Computed values

H8N2ClF (F-43m); SevenNet-l3i5 (machine-learned potential) (remark: doubtful: the cell and its end members may not have kept one structure); mixing energy relative to H4NF and H4NCl in the P-43m structure 37.01 meV/atom